Task: estimate the HSE result for Al5In3Ga2As10 in Pm (remark: doubtful: it includes the strain energy of another functional's geometry).
Answer: energy of mixing ΔE_mix (reference states: In₄GaAs₅ and Al₄GaAs₅, both in space group Cm) 5.787 meV atom⁻¹